Calculated properties

1. CeZnPO (R-3m): r2SCAN electrons per atom (filled shells, Ce 5d) 1.4, band centre from the valence band top (filled shells, Ce 5d) -4.88 eV, electrons per atom (filled shells, Ce 4f) 1.2, band centre from the valence band top (filled shells, Ce 4f) -0.51 eV, electrons per atom (filled shells, Zn 3d) 10, band centre from the valence band top (filled shells, Zn 3d) -8.05 eV
2. La3ScZn4 (P4/mmm): r2SCAN formation energy -0.3 eV/atom
3. Cs4UO2(PO4)2 (P42/nmc): r2SCAN field gradient Vzz (Cs) 4.64 ×10²¹ V/m², field gradient's asymmetry (Cs) 0.07, quadrupole coupling size (Cs) 0.385 MHz, highest NQR line (Cs) 0.082 MHz, field gradient Vzz (U) 83.0 ×10²¹ V/m², field gradient's asymmetry (U) 0.00
4. Rb2OsBr4F2 (C2/m): r²SCAN+rVV10 hole mass (along b) 1.4 m_e, hole mass (along c) 1.7 m_e
5. Cs2WBr2Cl4 (I4/mmm): r²SCAN+U+rVV10 electrons per atom (filled shells, Cs 5p) 6.0, band centre from the valence band top (filled shells, Cs 5p) -6.78 eV, electrons per atom (filled shells, W 5d) 4.2, electrons per atom (filled shells, Br 4p) 5.5, band centre from the valence band top (filled shells, Br 4p) -1.56 eV, electrons per atom (filled shells, Cl 3p) 5.5
6. W3Cr2 (P4/mmm): r2SCAN formation energy 0.1 eV/atom
7. Sr2MgCu6Zn (C2/m): r2SCAN plasma frequency 4.09 eV, rms Fermi velocity 5.49 ×10⁵ m/s, resistivity times mean free path 17.1 ×10⁻¹⁶ Ω m², lowest plasma frequency 3.55 eV, highest plasma frequency 4.85 eV, resistivity times mean free path along best axis 12.7 ×10⁻¹⁶ Ω m²
8. CaBeF4 (I41/amd): r2SCAN distance to the next valence band 0.02 eV
9. orthorhombic HoCrO3: r²SCAN+U elastic constant (C44) 93.3 GPa, elastic constant (C55) 124 GPa, elastic constant (C66) 126 GPa
10. KNaMgTe2 (I-4m2): r²SCAN+rVV10 shifted to the HSE06 gap theoretical onset above band gap 0.23 eV, onset of direct absorption at 10 per μm 3.64 eV, direct absorption at 589 nm 0.00 per μm, efficiency of an ideal solar cell 0.5 μm thick by direct absorption 7.1 %
11. VPdAu2 (P21/m): r2SCAN shear modulus 51.6 GPa, Young's modulus 139 GPa, Poisson ratio 0.35, density 14.2 g/cm³, hydrostatic bulk modulus 152 GPa, universal anisotropy index 0.93
12. Cr2P4O13 (P21/c): r²SCAN+U theoretical band gap 3.1 eV
13. FePd4Cu3 (P4/mmm): r2SCAN mean Bader basin volume (Fe) 10.4 Å³, mean Bader basin volume (Pd) 15.9 Å³, mean Bader basin volume (Cu) 11.0 Å³
14. Au9Ga2Bi (P6/mmm): r2SCAN formation energy 0.0 eV/atom
15. Tl3Nd2DyTe6 (C2/m): r²SCAN+rVV10 nearest neighbours (Dy–Te) 3.09 Å, nearest neighbours (Nd–Te) 3.17 Å, nearest neighbours (Tl–Te) 3.42 Å
16. KLiTeI6 (P312): r²SCAN+rVV10 shifted to the HSE06 gap refractive index at 589 nm (across c) 2.99, refractive index at 589 nm (along c) 2.80
17. Mg6PtSn2 (Immm): r2SCAN formation energy -0.3 eV/atom
18. Ge (P42/mnm): r2SCAN mean Bader charge (Ge) 0.00 e
19. Sr3Ni4As4 (Immm): r2SCAN plasma frequency 3.05 eV, rms Fermi velocity 3.30 ×10⁵ m/s, resistivity times mean free path 18.6 ×10⁻¹⁶ Ω m², lowest plasma frequency 2.35 eV, highest plasma frequency 3.69 eV, resistivity times mean free path along best axis 13.9 ×10⁻¹⁶ Ω m²
20. NaAg(CO3)2 (R-3): r²SCAN shifted to the HSE06 gap theoretical onset above band gap 0.00 eV, onset of direct absorption at 10 per μm 1.36 eV, direct absorption at 589 nm 61 per μm, efficiency of an ideal solar cell 0.5 μm thick by direct absorption 33.6 %
21. ScMnGe (Pnma): r2SCAN quadrupole coupling size (Mn) 10.5 MHz, highest NQR line (Mn) 2.83 MHz, field gradient Vzz (Ge) 2.53 ×10²¹ V/m², field gradient's asymmetry (Ge) 1, quadrupole coupling size (Ge) 12.0 MHz, highest NQR line (Ge) 1.83 MHz
22. La4AgGeO (Cmcm): r2SCAN absorption of a small sphere in water (400 to 700 nm) 22 μm²/μm³, absorption of a small sphere in water (700 to 1350 nm) 6.0 μm²/μm³
23. Y3CuIn3Ge2 (P-62m): r2SCAN field gradient Vzz (In) -7.42 ×10²¹ V/m², field gradient's asymmetry (In) 0.44, quadrupole coupling size (In) 139 MHz, highest NQR line (In) 22.7 MHz, field gradient Vzz (Ge) -10.4 ×10²¹ V/m², field gradient's asymmetry (Ge) 0.00
24. RbK2Au3Sb2 (R-3m): r²SCAN shifted to the HSE06 gap + SOC theoretical onset above band gap 0.12 eV, onset of direct absorption at 10 per μm 1.88 eV, direct absorption at 589 nm 19 per μm, efficiency of an ideal solar cell 0.5 μm thick by direct absorption 28.9 %
25. Ca2Pt3Ge2 (C2/m): r2SCAN states at the Fermi level per eV per atom of its element (Ca 3d) 0.25, states at the Fermi level per eV per atom of its element (Pt 5d) 0.26, states at the Fermi level per eV per atom of its element (Ge 4s) 0.032, states at the Fermi level per eV per atom of its element (Ge 4p) 0.45
26. double perovskite Sr2FeSbO6 (P21/c): r²SCAN+U formation energy -2.5 eV/atom
27. Tl2SeI2Br4 (I4/m): r²SCAN+rVV10 shifted to the HSE06 gap theoretical onset above band gap 0.28 eV, onset of direct absorption at 10 per μm 2.48 eV, direct absorption at 589 nm 0.00 per μm, efficiency of an ideal solar cell 0.5 μm thick by direct absorption 13.9 %
28. GdCuAl3 (I4mm): r2SCAN formation energy -0.5 eV/atom
29. Sr3Ga4Al2 (C2/m): r2SCAN interband ε2 (3 eV) 15, interband ε2 (5 eV) 4.3
30. Rb5UO5 (C2/m): r²SCAN+U electrons per atom (filled shells, Rb 4p) 6.0, band centre from the Fermi level (filled shells, Rb 4p) -12.34 eV, electrons per atom (filled shells, U 6d) 1.7, band centre from the Fermi level (filled shells, U 6d) -4.49 eV, electrons per atom (filled shells, U 5f) 2.4, band centre from the Fermi level (filled shells, U 5f) -3.35 eV
31. CeAm2O4 (Pbam): r²SCAN+U magnetic moment 2.0 μB/atom
32. LaN2 (C2/c): r2SCAN states at the Fermi level 0.50 per eV per atom